DFT results

formula  space group  theory  reflectance (λ = 450 nm) [%]  reflectance (λ = 550 nm) [%]  reflectance (λ = 633 nm) [%]  reflectance (λ = 650 nm) [%]
CRu2SiTh  No. 63  r2SCAN  51  49  49  49
CMn2  No. 162  r2SCAN  46  47  53  54